Formula	System	Method	Remark	Core-level F 1s binding energy (from the vacuum level of the adsorbate-free surface, calibrated to one measured line) [eV]
F-terminated m-HfO2(-111) (18.3 F nm⁻²)	F atom (bonded to Xe, and to Hf of the surface) of intact adsorbed XeF2, 0.76 nm⁻² coverage	PBEsol ΔSCF on r2SCAN+rVV10 geometries	its lab check passed, but had no case like this; the surface is metastable, as it has a lower form; a bond of the surface opens	692.23